With r2SCAN + spin-orbit coupling, we obtain for C12H11CdN9O3 in C2, no. 5 a VB spin splitting of 0.00 meV and a SOC-induced conduction-band spin splitting of 0.00 meV. With r2SCAN + spin-orbit coupling, we obtain for GaZrF5 in C2/c, no. 15 a VB spin splitting of 0.00 meV, a linear-in-k valence-band spin-splitting parameter of 0.00 eV Å, a SOC-induced conduction-band spin splitting of 0.00 meV and a CB spin-splitting coefficient α of 0.00 eV Å. With r2SCAN + spin-orbit coupling, we obtain for Rb2K2Sb2O5 in Cm, no. 8 a VB spin splitting of 0.00 meV and a SOC-induced conduction-band spin splitting of 41 meV. Calculations on RbSnCl2F in P21/m, no. 11 with r2SCAN + spin-orbit coupling yield a VB spin splitting of 0.00 meV, a linear-in-k valence-band spin-splitting parameter of 0.00 eV Å, a SOC-induced conduction-band spin splitting of 0.00 meV and a CB spin-splitting coefficient α of 0.00 eV Å. Calculations on imiterite (Ag2HgS2) in P21/c with r2SCAN + spin-orbit coupling yield a VB spin splitting of 0.00 meV, a linear-in-k valence-band spin-splitting parameter of 0.00 eV Å, a SOC-induced conduction-band spin splitting of 0.00 meV and a CB spin-splitting coefficient α of 0.00 eV Å. Calculations on Pb3Se2S in Immm with r2SCAN + spin-orbit coupling yield a VB spin splitting of 0.00 meV, a linear-in-k valence-band spin-splitting parameter of 0.00 eV Å, a SOC-induced conduction-band spin splitting of 0.00 meV and a CB spin-splitting coefficient α of 0.00 eV Å. Calculations on Cs7Ca4(N3)15 in P-1 with r2SCAN + spin-orbit coupling yield a VB spin splitting of 0.00 meV, a linear-in-k valence-band spin-splitting parameter of 0.00 eV Å, a SOC-induced conduction-band spin splitting of 0.00 meV and a CB spin-splitting coefficient α of 0.00 eV Å. Calculations on Ca3Ag2Br8 in C2/m, no. 12 with r2SCAN + spin-orbit coupling yield a VB spin splitting of 0.00 meV, a linear-in-k valence-band spin-splitting parameter of 0.00 eV Å, a SOC-induced conduction-band spin splitting of 0.00 meV and a CB spin-splitting coefficient α of 0.00 eV Å. With r2SCAN + spin-orbit coupling, we obtain for C9H8O4 in P-1, no. 2 a VB spin splitting of 0.00 meV, a linear-in-k valence-band spin-splitting parameter of 0.00 eV Å, a SOC-induced conduction-band spin splitting of 0.00 meV and a CB spin-splitting coefficient α of 0.00 eV Å. With r2SCAN + spin-orbit coupling, we obtain for ScI2Br in Immm a VB spin splitting of 0.00 meV, a linear-in-k valence-band spin-splitting parameter of 0.00 eV Å, a SOC-induced conduction-band spin splitting of 0.00 meV and a CB spin-splitting coefficient α of 0.00 eV Å. With r2SCAN + spin-orbit coupling, we obtain for C15H11NO2 in P-1 a VB spin splitting of 0.00 meV, a linear-in-k valence-band spin-splitting parameter of 0.00 eV Å, a SOC-induced conduction-band spin splitting of 0.00 meV and a CB spin-splitting coefficient α of 0.00 eV Å. Calculations on NaAgF6 in R-3, no. 148 with r2SCAN + spin-orbit coupling yield a VB spin splitting of 0.00 meV, a linear-in-k valence-band spin-splitting parameter of 0.00 eV Å, a SOC-induced conduction-band spin splitting of 0.00 meV and a CB spin-splitting coefficient α of 0.00 eV Å. Calculations on TeO3 in Pnma with r2SCAN + spin-orbit coupling yield a VB spin splitting of 0.00 meV, a linear-in-k valence-band spin-splitting parameter of 0.00 eV Å, a SOC-induced conduction-band spin splitting of 0.00 meV and a CB spin-splitting coefficient α of 0.00 eV Å. Calculations on C10H12O14Y2 in P-1, no. 2 with r2SCAN + spin-orbit coupling yield a VB spin splitting of 0.00 meV, a linear-in-k valence-band spin-splitting parameter of 0.00 eV Å, a SOC-induced conduction-band spin splitting of 0.00 meV and a CB spin-splitting coefficient α of 0.00 eV Å. Calculations on SrCeMoN4 in P21/m, no. 11 with r2SCAN + spin-orbit coupling yield a VB spin splitting of 0.00 meV, a linear-in-k valence-band spin-splitting parameter of 0.00 eV Å, a SOC-induced conduction-band spin splitting of 0.00 meV and a CB spin-splitting coefficient α of 0.00 eV Å. Calculations on monoclinic yttrium niobate with r2SCAN + spin-orbit coupling yield a VB spin splitting of 0.00 meV, a linear-in-k valence-band spin-splitting parameter of 0.00 eV Å, a SOC-induced conduction-band spin splitting of 0.00 meV and a CB spin-splitting coefficient α of 0.00 eV Å.